zincblende ZnSe, (001) plane strained biaxially by -1% by PBE0@PBE => calculated band gap 3.14 eV [measured: unstrained ZnSe (F-43m): band gap = 2.8 eV (bulk)]